First-principles data

Task: estimate the HSE06 ΔSCF on r2SCAN+rVV10 geometries result for a surface Hf atom (bonded to 6 O, and to O of the adsorbate; 1.8 Å below the adsorbate-free surface's top heavy atom; one of 2 alike) beside reacted tBuCOOH (split into C5H9O2 (on Hf) and H (on O)) on hydroxylated (-111) surface of monoclinic HfO2 with 2.3 terminal and 2.3 bridging OH groups per nm² (surface coverage 0.76 nm⁻²) (remark: its lab check passed, but had no case like this; other products may be lower; less sure for a transition metal in a compound).
Answer: Hf 4f7/2 binding energy shift relative to the substrate peak 0.12 eV